amorphous SiO$_2$ film surface with an areal OH density of 4.1/nm², reaction [CHO2]* + Ru(EtCp)2 → EtCp* + [CHO2]Ru(EtCp) (Ru(EtCp)2 = bis(ethylcyclopentadienyl)ruthenium) at a full inhibitor layer of HCOOH (bound by HCOOH + OH* → CHO2* + H2O; 4.1 per nm²), supercell area of 1.45 nm² by r2SCAN+rVV10 (remark: not checked against measurements; from a constrained structure, not a true saddle; one patch of a glass that a learned potential made; the slab has a lower form) → transition-state energy relative to the separated reactants 2.59 eV, E$_{TS}$ − E$_{IS}$, with the adsorbed state as initial state (IS) 3.46 eV